bare cubic-phase TaN(100) with a distortion, reaction Hf(NMe2)4 → C8H23HfN4* + H* (by C-H scission, on the surface's metal atoms; Hf(NMe2)4 = tetrakis(dimethylamido)hafnium) at a full inhibitor layer of bis(dimethylamino)dimethylsilane (bound by SiMe2(NMe2)2 → SiC4H12N* + C2H6N*; 1.3 per nm²), less one molecule per cell,, at a gas pressure of 10 Pa, in a 1.54 nm² simulation cell / transition-state theory on optB88-vdW//r2SCAN+rVV10 (remark: not checked against measurements; its electronic state is in doubt; the ideal slab's distortion is peculiar to this cell; with estimated vibrations) / Arrhenius Ea of the reaction from the adsorbed state at 250 °C: 0.28 eV / log10(k/s⁻¹) from the adsorbed state at 250 °C: 10.4 / log kb (base 10, backward reaction, s⁻¹) at 250 °C: 6.2 / base-10 logarithm of the reactive sticking coefficient, 250 °C: 0.0
clean TiN(100), reaction C8H11O2Si* + H2 → C8H12O2Si + H* at a full inhibitor layer of trimethoxy(phenyl)silane (bound by SiPh(OMe)3 → SiC8H11O2* + CH3O*; 1.1 per nm²), at a gas pressure of 10 Pa, in a 1.78 nm² simulation cell / transition-state theory on rev-vdW-DF2//r2SCAN+rVV10 (remark: r2SCAN+rVV10 missed its lab check on layers' densities and losses; its electronic state is in doubt; other bonds change too) / Arrhenius Ea of the reaction from the adsorbed state at 250 °C: 2.12 eV / log10(k/s⁻¹) from the adsorbed state at 250 °C: -9.3 / log kb (base 10, backward reaction, s⁻¹) at 250 °C: 6.2 / base-10 logarithm of the reactive sticking coefficient, 250 °C: -23.6
clean Ru(0001) surface, reaction Hf(OiPr)4 → C12H27HfO4* + H* (by C-H scission; Hf(OiPr)4 = tetraisopropoxohafnium) at a full inhibitor layer of (dimethylamino)trimethylsilane (bound by SiMe3(NMe2) → SiC5H14N* + ½ H2; 1.9 per nm²), at a gas pressure of 10 Pa, in a 1.57 nm² simulation cell / transition-state theory on rev-vdW-DF2//r2SCAN+rVV10 (remark: not checked against measurements; an unconfirmed saddle; the inhibitors move aside, over an unknown barrier; with estimated vibrations) / Arrhenius Ea of the reaction from the adsorbed state at 250 °C: 0.73 eV / log10(k/s⁻¹) from the adsorbed state at 250 °C: 4.4
clean Cu(111) surface, reaction Ru(chd)(CO)3 → Ru(chd)(CO)2* + CO* (Ru(chd)(CO)3 = tricarbonyl(1,3-cyclohexadiene)ruthenium) at a full inhibitor layer of pyridine (bound by pyridine → C5H4N* + ½ H2; 4.7 per nm²), less one molecule per cell,, at a gas pressure of 10 Pa, in a 1.48 nm² simulation cell / transition-state theory on rev-vdW-DF2//r2SCAN+rVV10 (remark: not checked against measurements; an unconfirmed saddle; the inhibitors move aside, over an unknown barrier; with estimated vibrations) / Arrhenius Ea of the reaction from the adsorbed state at 250 °C: 1.80 eV / log10(k/s⁻¹) from the adsorbed state at 250 °C: -4.9 / log kb (base 10, backward reaction, s⁻¹) at 250 °C: 12.2 / log10 of the forward turnover frequency in s⁻¹ at 250 °C, neglecting the reverse reaction: -14.4
amorphous HfO2 with 6.7 OH per 100 Å² of surface, reaction Mo(PhEt)2 → Mo(PhEt)* + PhEt (Mo(PhEt)2 = bis(ethylbenzene)molybdenum), at a gas pressure of 10 Pa, in a 1.19 nm² simulation cell / transition-state theory on HSE06-D3(BJ)//r2SCAN+rVV10 (remark: r2SCAN+rVV10 missed its lab check on sticking probabilities; a lower path may exist; an approximate top, which may be no true saddle; crowded by its periodic images; its electronic state is in doubt; one patch of a glass that a learned potential made; the saddle covers only part of the step; with estimated vibrations) / Arrhenius Ea of the reaction from the adsorbed state at 250 °C: 2.09 eV / log10(k/s⁻¹) from the adsorbed state at 250 °C: -8.3 / log kb (base 10, backward reaction, s⁻¹) at 250 °C: 3.6 / base-10 logarithm of the reactive sticking coefficient, 250 °C: -11.3
a-Si3N4 (F: 4.3 nm⁻², NH: 4.3 nm⁻²), reaction N-H* + Ru(EtCp)2 → N-Ru(EtCp)* + EtCpH (Ru(EtCp)2 = bis(ethylcyclopentadienyl)ruthenium), at a gas pressure of 10 Pa, in a 1.16 nm² simulation cell / transition-state theory on rev-vdW-DF2//r2SCAN+rVV10 (remark: this method missed its lab check on sticking probabilities; crowded by its periodic images; its edge-sharing tetrahedra may be unusually reactive; one patch of a glass that a learned potential made; the slab has a lower form) / Arrhenius Ea of the reaction from the adsorbed state at 250 °C: 2.33 eV / log10(k/s⁻¹) from the adsorbed state at 250 °C: -9.6 / log10 of the forward turnover frequency in s⁻¹ at 250 °C, neglecting the reverse reaction: -16.4
clean W(110) surface, reaction [C4H10O3P]H* + MoF6 → [C4H10O3P]MoF5* + HF at a full inhibitor layer of butylphosphonic acid (bound by BuPO3H2 → PC4H10O3* + ½ H2; 5.4 per nm²), at a gas pressure of 10 Pa, in a 1.48 nm² simulation cell / transition-state theory on optB88-vdW//r2SCAN+rVV10 (remark: not checked against measurements; an unconfirmed saddle; each molecule is taken to wait as the bound ion; its electronic state is in doubt; the adsorbed precursor is ionized, so this holds only at about one per cell; with estimated vibrations) / Arrhenius Ea of the reaction from the adsorbed state at 400 °C: 1.09 eV / log10(k/s⁻¹) from the adsorbed state at 400 °C: 3.8
dimerized Si(100)-(2×1) surface saturated with one Cl atom per dimer atom, reaction Cl* + Hf(NEtMe)4 → NEtMe* + HfCl(NEtMe)3 (Hf(NEtMe)4 = tetrakis(ethylmethylamido)hafnium), at a gas pressure of 10 Pa, in a 1.18 nm² simulation cell / transition-state theory on r2SCAN+rVV10 (remark: this method missed its lab check on sticking probabilities; a lower path may exist; an electron probably moves on adsorption; crowded by its periodic images) / Arrhenius Ea of the reaction from the adsorbed state at 250 °C: 1.37 eV / log10 A (s⁻¹), reaction from the adsorbed state, 250 °C: 10.4 / log10(k/s⁻¹) from the adsorbed state at 250 °C: -2.8
amorphous SiO2 with 4.1 OH per 100 Å² of surface, reaction O-H* + HfCp(NMe2)3 → O-Hf(C5H5)(NMe2)2* + HNMe2 (HfCp(NMe2)3 = (cyclopentadienyl)tris(dimethylamido)hafnium) at a full inhibitor layer of CF3COOH (bound by CF3COOH + OH* → C2O2F3* + H2O; 3.4 per nm²), less one molecule per cell,, at a gas pressure of 10 Pa, in a 1.45 nm² simulation cell / transition-state theory on HSE06-D3(BJ)//r2SCAN+rVV10 (remark: not checked against measurements; one patch of a glass that a learned potential made; the slab has a lower form; with estimated vibrations) / Arrhenius Ea of the reaction from the adsorbed state at 250 °C: 0.08 eV / log10(k/s⁻¹) from the adsorbed state at 250 °C: 10.9 / log kb (base 10, backward reaction, s⁻¹) at 250 °C: 12.1 / base-10 logarithm of the reactive sticking coefficient, 250 °C: -1.9
clean Pt(111) surface, reaction [C6H7N]* + Ru(tmm)(CO)3 → [C6H7N]Ru(tmm)(CO)2* + CO (Ru(tmm)(CO)3 = tricarbonyl(trimethylenemethane)ruthenium) at a full inhibitor layer of aniline (bound by aniline → aniline*; 1.8 per nm²), at a gas pressure of 10 Pa, in a 1.67 nm² simulation cell / transition-state theory on optB88-vdW//r2SCAN+rVV10 (remark: not checked against measurements; a spectator ligand has slipped on or left its metal; an unconfirmed saddle; with estimated vibrations) / Arrhenius Ea of the reaction from the adsorbed state at 250 °C: 0.62 eV / log10(k/s⁻¹) from the adsorbed state at 250 °C: 5.7 / log10 of the forward turnover frequency in s⁻¹ at 250 °C, neglecting the reverse reaction: -1.2
bare Si-Co-Si-terminated CoSi2(111) surface, reaction Hf(NMe2)4 → C8H23HfN4* + H* (by C-H scission; Hf(NMe2)4 = tetrakis(dimethylamido)hafnium) at a full inhibitor layer of butanethiol (bound by BuSH → C4H9S* + H*; 3.6 per nm²), at a gas pressure of 10 Pa, in a 1.10 nm² simulation cell / transition-state theory on r2SCAN+rVV10 (remark: not checked against measurements; from a constrained structure, not a true saddle; with estimated vibrations) / Arrhenius Ea of the reaction from the adsorbed state at 250 °C: 2.06 eV / log10 A (s⁻¹), reaction from the adsorbed state, 250 °C: 6.5 / log10(k/s⁻¹) from the adsorbed state at 250 °C: -13.3 / base-10 logarithm of the reactive sticking coefficient, 250 °C: -25.3
hydroxylated monoclinic ZrO2(-111) facet bearing 4.5 bridging OH groups per square nanometer, reaction Ru(cymene)(chd) → Ru(cymene)* + chd (Ru(cymene)(chd) = (1,3-cyclohexadiene)(p-cymene)ruthenium), at a gas pressure of 10 Pa, in a 1.33 nm² simulation cell / transition-state theory on HSE06-D3(BJ)//r2SCAN+rVV10 (remark: r2SCAN+rVV10 missed its lab check on sticking probabilities; a higher saddle may lie on the way; a lower path may exist; an approximate top, which may be no true saddle; crowded by its periodic images; other bonds change too) / Arrhenius Ea of the reaction from the adsorbed state at 250 °C: 2.42 eV / log10(k/s⁻¹) from the adsorbed state at 250 °C: -9.0 / log kb (base 10, backward reaction, s⁻¹) at 250 °C: 2.7 / base-10 logarithm of the reactive sticking coefficient, 250 °C: -14.7
OH-terminated wurtzite ZnO(0001) with a bridging hydroxyl density of 5.6 nm⁻², reaction O-[C3H9Si]* + MoCl5 → O-MoCl4* + [C3H9Si]Cl at a full inhibitor layer of (dimethylamino)trimethylsilane (bound by SiMe3(NMe2) + H* → SiC3H9* + C2H7N; 2.8 per nm²), at a gas pressure of 10 Pa, in a 1.44 nm² simulation cell / transition-state theory on HSE06-D3(BJ)//r2SCAN+rVV10 (remark: not checked against measurements; a surface atom is drawn up, over an unknown barrier; from a constrained structure, not a true saddle; its electronic state is in doubt; may be too low, as electrons probably enter the slab's coarsely sampled conduction band; other bonds change too; the polar slab has an unscreened field; the top may be a constrained point on the way into the layer; with estimated vibrations) / Arrhenius Ea of the reaction from the adsorbed state at 400 °C: 1.66 eV / log10(k/s⁻¹) from the adsorbed state at 400 °C: -1.1 / log kb (base 10, backward reaction, s⁻¹) at 400 °C: -15.6 / base-10 logarithm of the reactive sticking coefficient, 400 °C: -16.0
model native oxide of Mo: a-MoO3, 4.1 OH nm⁻², reaction C4H12NSi* + H2O → C4H13NOSi + H* at a full inhibitor layer of bis(dimethylamino)dimethylsilane (bound by SiMe2(NMe2)2 + H* → SiC4H12N* + C2H7N; 2.0 per nm²), at a gas pressure of 10 Pa, in a 1.46 nm² simulation cell / transition-state theory on rev-vdW-DF2//r2SCAN+rVV10 (remark: r2SCAN+rVV10 missed its lab check on layers' densities and losses; from a constrained structure, not a true saddle; one patch of a glass that a learned potential made; with estimated vibrations) / Arrhenius Ea of the reaction from the adsorbed state at 250 °C: 0.66 eV / log10(k/s⁻¹) from the adsorbed state at 250 °C: 8.9 / base-10 logarithm of the reactive sticking coefficient, 250 °C: -5.5
hexagonal-phase La2O3(0001) hydroxylated to 10.0 OH groups/nm², reaction O-H* + HfCp(NMe2)3 → O-Hf(C5H5)(NMe2)2* + HNMe2 (HfCp(NMe2)3 = (cyclopentadienyl)tris(dimethylamido)hafnium), at a gas pressure of 10 Pa, in a 1.20 nm² simulation cell / transition-state theory on ωB97M-V//r2SCAN+rVV10 (remark: r2SCAN+rVV10 missed its lab check on sticking probabilities; includes a rearrangement of the surface; the slab has a lower form; the surface has many forms, and lower ones may exist) / Arrhenius Ea of the reaction from the adsorbed state at 250 °C: 0.29 eV / log10(k/s⁻¹) from the adsorbed state at 250 °C: 10.7
bare Ge(100) slab with buckled Ge–Ge dimers in p(2×2) periodicity, reaction Si3H8 → SiH(SiH3)2* + H*, at a gas pressure of 10 Pa, in a 1.28 nm² simulation cell / transition-state theory on HSE06-D3(BJ)//r2SCAN+rVV10 (remark: r2SCAN+rVV10 missed its lab check on sticking probabilities; a lower path may exist) / Arrhenius Ea of the reaction from the adsorbed state at 250 °C: 0.63 eV / log10(k/s⁻¹) from the adsorbed state at 250 °C: 7.2 / log kb (base 10, backward reaction, s⁻¹) at 250 °C: -5.5 / base-10 logarithm of the reactive sticking coefficient, 250 °C: -1.2
amorphous Al2O3 with 7.2 F per nm², reaction F* + HfCl4 → Cl* + HfFCl3 at a full inhibitor layer of (dimethylamino)trimethylsilane (bound by SiMe3(NMe2) → SiMe3(NMe2)*; 0.9 per nm²), 1.11 nm² cell, gas at 10 Pa / transition-state theory on HSE06-D3(BJ)//r2SCAN+rVV10 (remark: not checked against measurements; from a constrained structure, not a true saddle; one patch of a glass that a learned potential made; the slab has a lower form; with estimated vibrations) / Arrhenius Ea of the reaction from the adsorbed state at 250 °C: 0.68 eV / log10(k/s⁻¹) from the adsorbed state at 250 °C: 6.5 / log kb (base 10, backward reaction, s⁻¹) at 250 °C: 6.5 / base-10 logarithm of the reactive sticking coefficient, 250 °C: 0.0
NiSi(010) (bare, space group Pnma, shortest axis b), reaction Mo(CO)6 → MoC5O5* + CO*, at a gas pressure of 10 Pa, in a 1.13 nm² simulation cell / transition-state theory on rev-vdW-DF2//r2SCAN+rVV10 (remark: this method missed its lab check on sticking probabilities; the slab has a lower form) / Arrhenius Ea of the reaction from the adsorbed state at 250 °C: 1.03 eV / log10(k/s⁻¹) from the adsorbed state at 250 °C: 5.0 / log kb (base 10, backward reaction, s⁻¹) at 250 °C: -3.1 / log10 of the forward turnover frequency in s⁻¹ at 250 °C, neglecting the reverse reaction: -0.2
Co(0001) at full monolayer H* coverage on fcc sites, reaction Ru(tmm)(CO)3 → Ru(tmm)(CO)2* + CO* (Ru(tmm)(CO)3 = tricarbonyl(trimethylenemethane)ruthenium), at a gas pressure of 10 Pa, in a 0.84 nm² simulation cell / transition-state theory on rev-vdW-DF2//r2SCAN+rVV10 (remark: this method missed its lab check on sticking probabilities; a lower path may exist; another reaction may be faster) / Arrhenius Ea of the reaction from the adsorbed state at 250 °C: 2.14 eV / log10(k/s⁻¹) from the adsorbed state at 250 °C: -9.5 / log kb (base 10, backward reaction, s⁻¹) at 250 °C: -1.2 / log10 of the forward turnover frequency in s⁻¹ at 250 °C, neglecting the reverse reaction: -19.2
wurtzite-structure (B4) CoO(0001) with 5.7 bridging OH per nm², standing in for the native oxide of cobalt, reaction C4H12NOSi* + H2 → C4H13NOSi + H* at a full inhibitor layer of bis(dimethylamino)dimethylsilane (bound by SiMe2(NMe2)2 + H* → SiC4H12N* + C2H7N; 2.8 per nm²), at a gas pressure of 10 Pa, in a 1.40 nm² simulation cell / transition-state theory on HSE06-D3(BJ)//r2SCAN+rVV10 (remark: r2SCAN+rVV10 missed its lab check on layers' densities and losses) / Arrhenius Ea of the reaction from the adsorbed state at 250 °C: 0.77 eV / log10(k/s⁻¹) from the adsorbed state at 250 °C: 2.0 / log kb (base 10, backward reaction, s⁻¹) at 250 °C: 12.7 / Arrhenius activation energy for product desorption into the gas phase at 250 °C: 1.01 eV / log10 of the desorption rate constant of the gaseous product in s⁻¹ at 250 °C: 10.3 / base-10 logarithm of the reactive sticking coefficient, 250 °C: -12.2
clean Mo(110) surface, reaction MoF6 → MoF4* + F* + F* at a full inhibitor layer of butanal (bound by butanal → C4H7O* + ½ H2; 5.9 per nm²), at a gas pressure of 10 Pa, in a 1.54 nm² simulation cell / transition-state theory on rev-vdW-DF2//r2SCAN+rVV10 (remark: not checked against measurements; each molecule is taken to wait as the bound ion; from a constrained structure, not a true saddle; the adsorbed precursor is ionized, so this holds only at about one per cell; the inhibitors move aside, over an unknown barrier; the top may be a constrained point on the way into the layer; with estimated vibrations) / Arrhenius Ea of the reaction from the adsorbed state at 400 °C: 2.04 eV / log10(k/s⁻¹) from the adsorbed state at 400 °C: -3.1
amorphous TiO2 with 4.1 OH per nm², carrying the product of O-H* + Mo(cht)(CO)3 → O-Mo(CO)3(cht·H)*, reaction Mo(CO)3(cht·H)* + H2 → MoH(CO)3(cht·H)* + H* (with that H on an atom that held the fragment), 1.46 nm² cell, gas at 10 Pa / transition-state theory on rev-vdW-DF2//r2SCAN+rVV10 (remark: not checked against measurements; a higher saddle may lie on the way; one patch of a glass that a learned potential made; with estimated vibrations) / Arrhenius Ea of the reaction from the adsorbed state at 250 °C: 1.00 eV / log10(k/s⁻¹) from the adsorbed state at 250 °C: 7.6 / log kb (base 10, backward reaction, s⁻¹) at 250 °C: 6.7 / log10 of the forward turnover frequency in s⁻¹ at 250 °C, neglecting the reverse reaction: -1.5